Simulation summary

FeSi-type ZrSb; r2SCAN; 4d-projected electron count per Zr site in the occupied bands 3.2; mean energy of the filled zirconium 4d states measured from the Fermi level -2.02 eV; 5s-projected electron count per Sb site in the occupied bands 1.5; mean energy of the filled antimony 5s states measured from the Fermi level -9.83 eV; 5p-projected electron count per Sb site in the occupied bands 3.5; mean energy of the filled antimony 5p states measured from the Fermi level -3.23 eV
Ni7In3 (C2/m); r2SCAN; 3d-projected electron count per Ni site in the occupied bands 8.9; mean energy of the filled nickel 3d states measured from the Fermi level -1.61 eV; 5s-projected electron count per In site in the occupied bands 1.2; mean energy of the filled indium 5s states measured from the Fermi level -6.63 eV; 5p-projected electron count per In site in the occupied bands 2.5; mean energy of the filled indium 5p states measured from the Fermi level -3.99 eV